{"formula": "InAl3As4", "sg": "P-43m", "case": "Fe on In's site, an ordered alloy", "xc": "hybrid DFT (HSE06)", "dNN(Fe–As) at q = 0 [Å]": 2.46, "iron displacement from the lattice site in the 0 charge state [Å]": 0.01, "dNN(Fe–As) at q = -1 [Å]": 2.48, "iron displacement from the lattice site in the -1 charge state [Å]": 0.00}